formula  symmetry  theory  result
C22H22Ag2N8O6S2  P-1  hybrid DFT (HSE06)  calculated electronic band gap 3.75 eV
Hf2Ti4Al3C3  C2/c  DFT (r2SCAN)  formation energy from the elements -0.80 eV/atom
MgNiRh2B  #123  DFT (r2SCAN)  (ρλ)_max (worst transport axis) 17.8 ×10⁻¹⁶ Ω m²; spin polarization of the current -32 %
Sb2Te2S  #166  GW (G0W0 from HSE06)  calculated smallest valence-to-conduction band separation at the same k-point 0.55 eV; Z_VBM 0.77; QP renormalization factor Z_CBM 0.78
AgTiF5  #15  hybrid DFT (HSE06)  calculated smallest valence-to-conduction band separation at the same k-point 3.41 eV; calculated band gap in the presence of spin-orbit coupling 3.36 eV
CdGeAsP  #24  DFT (r2SCAN)  electron effective mass m* 0.07 mₑ
C5H15Cl2NPW  #2  r2SCAN+rVV10  per-atom electron population of the occupied C(2p) states 3.3; VBM-referenced center of mass of the occupied C 2p partial DOS -5.29 eV; per-atom electron population of the occupied P(3p) states 2.4; VBM-referenced center of mass of the occupied P 3p partial DOS -4.20 eV; per-atom electron population of the occupied Cl(3p) states 5.5; VBM-referenced center of mass of the occupied Cl 3p partial DOS -2.75 eV
SrCaMgAsP  #36  r2SCAN+rVV10  convex hull distance ΔE_hull 1 meV per atom; atomization energy per atom 3.80 eV/atom; ρ_calc 3.39 g/cc
LaVON2  #1  DFT (r2SCAN)  convex hull distance ΔE_hull 20 meV per atom; atomization energy per atom 6.21 eV/atom; ρ_calc 6.44 g/cc
Mg2In3Ga2  #2  DFT (r2SCAN)  hyperbolic bandwidth 0.00 eV; average interband ε₂ between 800 and 2500 nm 71
La5In  P-62m  DFT (r2SCAN)  plasma frequency 2.55 eV; √⟨v_F²⟩ 2.35 ×10⁵ m/s; product of resistivity and mean free path 20.1 ×10⁻¹⁶ Ω m²; ħω_p,min 2.47 eV; maximum plasma frequency 2.71 eV; resistivity–mean free path product along the best axis 18.6 ×10⁻¹⁶ Ω m²
Zr6Bi2Te  #38  DFT (r2SCAN)  partial DOS of Zr 4d states at EF per eV and Zr atom 0.97; partial DOS of Bi 6s states at EF per eV and Bi atom 0.010; partial DOS of Bi 6p states at EF per eV and Bi atom 0.12; partial DOS of Te 5s states at EF per eV and Te atom 0.013; partial DOS of Te 5p states at EF per eV and Te atom 0.067
Ag2NiO3  P-3m1  r2SCAN+U  per-atom electron population of the occupied Ag(4d) states 9.6; DOS-weighted average of E − EF over occupied Ag 4d states -3.16 eV; per-atom electron population of the occupied Ni(3d) states 8.2; DOS-weighted average of E − EF over occupied Ni 3d states -3.25 eV; per-atom electron population of the occupied O(2p) states 5.0; DOS-weighted average of E − EF over occupied O 2p states -3.54 eV
Ni5AlP  #123  DFT (r2SCAN)  (ρλ)_max (worst transport axis) 34.4 ×10⁻¹⁶ Ω m²
CaYPd4Ga2  #187  DFT (r2SCAN)  average QTAIM atomic volume of Ca 13.6 Å³; average QTAIM atomic volume of Y 15.0 Å³; average QTAIM atomic volume of Pd 22.2 Å³; average QTAIM atomic volume of Ga 17.0 Å³
Ti5Ni4Ru  #123  DFT (r2SCAN)  density of electronic states at εF 1.08 per eV per atom
YMgGa2  P4/mmm  DFT (r2SCAN)  yttrium electric field gradient (Vzz) -2.48 ×10²¹ V/m²; Y-site field-gradient asymmetry parameter 0.00; magnesium electric field gradient (Vzz) 0.54 ×10²¹ V/m²; Mg-site field-gradient asymmetry parameter 0.00; absolute value of the nuclear quadrupole coupling constant of magnesium 2.58 MHz; highest Mg NQR frequency 0.775 MHz
La2CoCuN  #123  DFT (r2SCAN)  per-atom electron population of the occupied La(5d) states 2.1; DOS-weighted average of E − EF over occupied La 5d states -2.21 eV; per-atom electron population of the occupied La(4f) states 0.2; DOS-weighted average of E − EF over occupied La 4f states -1.91 eV; per-atom electron population of the occupied Co(3d) states 7.6; DOS-weighted average of E − EF over occupied Co 3d states -2.27 eV
SrLaSn  P63/mmc  DFT (r2SCAN)  CIE L* 76; color coordinate a* -2; yellowness (b*) 3; chroma C* 4
Ag2ZnBr2Cl2  #31  r2SCAN+rVV10 shifted to the HSE06 gap  optical absorption edge at 1 μm⁻¹ (direct transitions only) 3.71 eV; calculated optical absorption onset relative to Eg 0.15 eV; optical absorption edge at 10 μm⁻¹ (direct transitions only) 4.96 eV; α_direct at λ = 589 nm 0.00 per μm; photovoltaic efficiency limit of a 0.5 μm film from direct optical transitions 0.6 %
C13H11NO  #2  r2SCAN+rVV10 shifted to the HSE06 gap  RI (long-wavelength limit) 1.85; electronic dielectric constant 3.43; refractive index n (λ = 589 nm) 1.91; long-wavelength birefringence 0.428; birefringence at a wavelength of 589 nm 0.501; Abbe number 18
KTiS2  #166  DFT (r2SCAN)  ε2^inter(3 eV) 3.1; ε2^inter(5 eV) 7.5
Sc4MgCu5  #123  DFT (r2SCAN)  ε2^inter(3 eV) 8.2; ε2^inter(5 eV) 7.9
BaAu7Ge2  #65  DFT (r2SCAN)  real part ε1 of the complex permittivity for 633 nm light -3.7; imaginary relative permittivity (2nk) at 633 nm 12